DFT results

(110) As1 La2 Se1 surface [No. 123], film 12.1 angstroms in thickness; optB88-vdW (remark: doubtful); DOS within ~0.2 eV of E_F 0.304 states/eV per atom
Ba1 Ga3 Mg1, slab model of the (100) surface, roughly 14 angstroms thick; HSE; DOS within ~0.2 eV of E_F 0.377 states/eV per atom
MoReS3Se [Cm], sheet, 3 layers; r2SCAN+D3(BJ); DOS within ~0.2 eV of E_F 0.473 states/eV per atom
Ag1 Ba1 Sb1, slab model of the (100) surface, ~7 Å thick, indexed on the ordered crystal's axes, outermost Ag replaced by Cu; GGA-PBEsol; DOS within ~0.2 eV of E_F 0.548 states/eV per atom; spin polarisation near the Fermi level 22.07 %; largest single-site spin moment (m_max) 0.036 μB
Au2 Cu1 Ta1 [No. 99]; r²SCAN; DOS within ~0.2 eV of E_F 0.590 states/eV per atom; Fermi velocity averaged over the Fermi surface 4.882 10⁵ m/s
Ga1 Pt2 Y1, slab model of the (10-10) surface, ~11 Å thick, indexed on the ordered crystal's axes, outermost Pt replaced by Au; rev-vdW-DF2; DOS within ~0.2 eV of E_F 0.561 states/eV per atom
Nb2Pd [Fmmm], (100) surface, 5.4 Å film; HSE; DOS within ~0.2 eV of E_F 0.535 states/eV per atom
Sc2HfNiCu2Al3 [Amm2], (010) surface, 17.9 Å film; optB86b-vdW; DOS within ~0.2 eV of E_F 0.641 states/eV per atom
Bi1 Ga4 In1, slab model of the (11-20) surface, ~7 Å thick, outermost Ga replaced by Zn; r²SCAN; DOS within ~0.2 eV of E_F 0.443 states/eV per atom
PdAgF4 [P21/c], (001) surface, 8.4 Å film; r2SCAN+SOC (remark: doubtful: a missing or small moment may come from starting with too little spin, or none); DOS within ~0.2 eV of E_F 0.668 states/eV per atom
CaZn2GaAl [I-4m2], (100) surface, 8.1 Å film; r2SCAN+SOC (remark: doubtful); DOS within ~0.2 eV of E_F 0.388 states/eV per atom
(10-10) Au1 Bi2 Ni1 surface [No. 164], film 15.0 angstroms in thickness; GGA-PBEsol (remark: doubtful); DOS within ~0.2 eV of E_F 0.489 states/eV per atom
(100) Mo1 Ru1 V1 surface [No. 129], film 12.1 angstroms in thickness; r²SCAN; DOS within ~0.2 eV of E_F 0.890 states/eV per atom
(100) Au1 Mg1 Zn2 surface [No. 139], film 10.1 angstroms in thickness; r2SCAN+SOC; DOS within ~0.2 eV of E_F 0.296 states/eV per atom
(10-10) Al3 Nb2 Rh1 surface [No. 194], film 13.5 angstroms in thickness; HSE12; DOS within ~0.2 eV of E_F 0.309 states/eV per atom
(001) Al2 Sc3 Zn4 surface [No. 12], film 7.3 angstroms in thickness; HSE03; DOS within ~0.2 eV of E_F 0.520 states/eV per atom
(10-10) Nb1 V5 surface [No. 164], film 14.8 angstroms in thickness; SOGGA; DOS within ~0.2 eV of E_F 1.623 states/eV per atom
(110) Ag1 Hf1 In1 Pd1 surface [No. 216], film 11.6 angstroms in thickness; r²SCAN; DOS within ~0.2 eV of E_F 0.541 states/eV per atom
Pd3Se [Cmcm], (100) surface, 11.5 Å film; HISS; DOS within ~0.2 eV of E_F 0.324 states/eV per atom
(10-10) C14 ZrV2 surface, film 4.5 angstroms in thickness; HSE12s; DOS within ~0.2 eV of E_F 0.878 states/eV per atom
(110) Cr4 Ni5 Rh4 surface [No. 87], film 13.0 angstroms in thickness; r²SCAN; DOS within ~0.2 eV of E_F 1.016 states/eV per atom; spin polarisation near the Fermi level 42.37 %; largest single-site spin moment (m_max) 3.205 μB
Ti2Si [P-62m]; r²SCAN; DOS within ~0.2 eV of E_F 0.532 states/eV per atom
(010) Co1 Si1 Zr1 surface [No. 62], film 5.7 angstroms in thickness; LDA; DOS within ~0.2 eV of E_F 0.815 states/eV per atom
Cr1 S6 V2 [No. 12], isolated sheet, 2-layer; r2SCAN+D3(BJ) (remark: doubtful: the cells may differ in a second way, such as a distortion that only some of them made, so their differences needn't come from the stated change); DOS within ~0.2 eV of E_F 0.228 states/eV per atom; spin polarisation near the Fermi level 75.82 %; largest single-site spin moment (m_max) 2.549 μB